Computed values

DFT-PBEsol gives the (110) face of tetragonal intermetallic HfZrZn in I4mm (6.8 Å thin film) a surface energy of 1.87 J/m^2.

DFT-r2SCAN gives the (110) face of tetragonal zircon bismuth vanadium tetraoxide (10.5 Å thin film) (remark: doubtful: it includes the strain energy of another functional's geometry) a surface energy of 0.58 J/m^2.

DFT-r2SCAN gives the (100) face of tetragonal tungsten digermanide in I4/mmm (14.9 Å thin film) a surface energy of 2.07 J/m^2.

WC gives the (110) face of tetragonal ordered Sc₀.₅Al₀.₅N in P4/mmm (12.8 Å thin film) (remark: doubtful: it includes the strain energy of another functional's geometry) a surface energy of 1.08 J/m^2.

DFT-r2SCAN predicts that the (100) face of tetragonal HfVSi (hafnium vanadium silicide) in P4/nmm (7.2 Å thin film) has a surface energy of 2.78 J/m^2.

DFT-r2SCAN predicts that the (110) face of orthorhombic intermetallic KHg₂ in Imma (8.6 Å thin film) has a surface energy of 0.29 J/m^2.

DFT-r2SCAN gives the (001) face of orthorhombic MoFe₂B₄ (molybdenum iron boride) in Immm (12.5 Å thin film) (remark: doubtful: it includes the strain energy of another functional's geometry) a surface energy of 2.08 J/m^2.

DFT (LDA) predicts that the (010) surface of CoPtAl2 in Pmc21 (20.6 Å film) (remark: doubtful: it includes the strain energy of another functional's geometry) has a surface energy of 2.27 J/m^2.

MACE-MPA-0 (machine-learned potential) gives the (110) face of orthorhombic intermetallic CoPt₂Ni in Pmmm (4.3 Å thin film) a surface energy of 1.73 J/m^2.

LDA (VWN) gives the (111) face of cubic intermetallic Co₃Fe in Pm3̄m (8.0 Å thin film) (remark: doubtful: it includes the strain energy of another functional's geometry) a surface energy of 2.74 J/m^2.

PET-OMat-S (machine-learned potential) gives the (111) face of cubic intermetallic TiGa₃ in Pm3̄m (11.4 Å thin film) a surface energy of 0.53 J/m^2.

rigid-ion Morse (force field) predicts that the (001) surface of alpha-cristobalite SiO2 in P41212 (7.1 Å film) has a surface energy of 2.27 J/m^2. As measured, SiO2 (phase not stated) has a mean surface energy of 0.2577 J/m² (powder, filler surface in air, sum of dispersion and polar components, gravimetric wetting measurement).

MEAM (force field) predicts that the (0001) surface of hcp Pd in P63/mmc (6.8 Å film) has a surface energy of 1.38 J/m^2. Measurements on Pd (fcc, Fm-3m) find a mean surface energy of 2.1 J/m².

DFT-PBEsol predicts that the (100) face of tetragonal lithium iron arsenide in P4/nmm (3.8 Å thin film) (remark: doubtful: it includes the strain energy of another functional's geometry) has a surface energy of 1.25 J/m^2.

PW91 predicts that the (112̄0) face of rhombohedral Cd₂NF in R3̄m (6.9 Å thin film) (remark: doubtful: it includes the strain energy of another functional's geometry) has a surface energy of 0.80 J/m^2.

SevenNet-0+D3(BJ) (machine-learned potential) gives the (100) face of tetragonal LaTeF in P4/nmm (8.5 Å thin film) a surface energy of 0.81 J/m^2.

RPBE gives the (112̄0) face of rhombohedral Si₂CGe in R3m (5.0 Å thin film) (remark: doubtful: it includes the strain energy of another functional's geometry) a surface energy of 0.43 J/m^2.

DFT-PBEsol predicts that the (110) face of tetragonal intermetallic VAuZn₂ in P4/mmm (7.7 Å thin film) has a surface energy of 1.54 J/m^2.

PET-OMat-S (machine-learned potential) predicts that the (112̄0) face of rhombohedral GaAlO₃ (gallium aluminum oxide) in R3c (9.8 Å thin film) has a surface energy of 1.55 J/m^2.

PET-MAD-S 1.6+D3(BJ) (machine-learned potential) predicts that the (010) surface of In2AlPAs2 in Cm (6.2 Å film) has a surface energy of 0.88 J/m^2.

MACE-MPA-0 (machine-learned potential) gives the (11-20) surface of CuGaOS in P3m1 (3.5 Å film) a surface energy of -0.02 J/m^2.

DFT-PBE gives the (100) face of monoclinic LiAg₃Cl₄ (lithium silver chloride) in C2/m (6.4 Å thin film) a surface energy of 0.23 J/m^2.

DFT-PBEsol predicts that the (010) face of orthorhombic ditantalum pentoxide in Cmmm (13.0 Å thin film) has a surface energy of 0.75 J/m^2.

DFT-PBE predicts that the (100) face of orthorhombic ordered Hf₀.₅Zr₀.₅Si in Pmn2₁ (3.8 Å thin film) (remark: doubtful: it includes the strain energy of another functional's geometry) has a surface energy of 1.89 J/m^2.

DFT-r2SCAN gives the (100) surface of Nb3MoCN2 in I4mm (8.7 Å film) a surface energy of 1.48 J/m^2.

SevenNet-l3i5 (machine-learned potential) predicts that the (11-20) surface of InGa2As3 in P3m1 (8.3 Å film) has a surface energy of 0.46 J/m^2.

DFT-PBE predicts that the (110) face of antifluorite sodium monosulfide (13.9 Å thin film) has a surface energy of 0.39 J/m^2.

DFT-PBEsol gives the (112̄0) face of hexagonal indium mononitride (3.5 Å thin film) a surface energy of 1.22 J/m^2.

r²SCAN+D4 predicts that the (100) face of monoclinic CaMgH₄ (calcium magnesium hydride) in P2₁/m (11.5 Å thin film) (remark: doubtful: it includes the strain energy of another functional's geometry) has a surface energy of 0.85 J/m^2.

rev-vdW-DF2 gives the (100) face of tetragonal ordered Si₂.₅Ge₁.₅C in I4̄m2 (5.4 Å thin film) (remark: doubtful: it includes the strain energy of another functional's geometry) a surface energy of 1.22 J/m^2.

revTPSS predicts that the (001) face of orthorhombic Pb₃SSe₂ in Immm (12.8 Å thin film) (remark: doubtful: it includes the strain energy of another functional's geometry) has a surface energy of 0.35 J/m^2.

DFT-PBEsol predicts that the (100) surface of beta-Ga2O3 in C2/m (11.9 Å film) has a surface energy of 0.59 J/m^2.